DFT results

compound, functional, remark, result
amorphous Sn₁₇.₁Ga₁₀.₈Zn₅.₉Hf₃.₃O₆₂.₉, r2SCAN with HSE06's shift, a learned potential made the glass, calculated Tauc gap 2.654 eV; refractive index at a wavelength of 633 nm 2.025
amorphous Hf₂₀.₇Ti₁₂.₇O₆₆.₇, r2SCAN with HSE06's shift, a learned potential made the glass, calculated Tauc gap 4.338 eV; refractive index at a wavelength of 633 nm 2.187
amorphous Zr₁₈.₄La₈.₃Hf₈O₆₅.₃, r2SCAN with HSE06's shift, a learned potential made the glass, calculated Tauc gap 5.224 eV; refractive index at a wavelength of 633 nm 2.128
amorphous Sn₂₂.₉W₅.₃Zn₅O₆₆.₈, r2SCAN with HSE06's shift, a learned potential made the glass, calculated Tauc gap 3.150 eV; refractive index at a wavelength of 633 nm 2.035
"amorphous germanium-antimony-tellurium-selenium (11 at.% Ge, 28 at.% Sb, 30 at.% Te and 31 at.% Se)", r2SCAN with HSE06's shift, "a learned potential made the glass; this method failed a lab check: Tauc gap, between like materials", calculated Tauc gap 1.035 eV
"amorphous germanium-antimony-tellurium (17 at.% Ge, 49 at.% Sb and 34 at.% Te)", r2SCAN with HSE06's shift, "a learned potential made the glass; this method failed a lab check: Tauc gap, between like materials", calculated Tauc gap 0.305 eV
amorphous Hf61Zr30Sc9 oxynitride with 18% N, r2SCAN with HSE06's shift, a learned potential made the glass, calculated Tauc gap 3.802 eV; refractive index at a wavelength of 633 nm 2.277
amorphous Hf57Nb31Al12 oxide, r2SCAN with HSE06's shift, a learned potential made the glass, calculated Tauc gap 4.429 eV; refractive index at a wavelength of 633 nm 2.102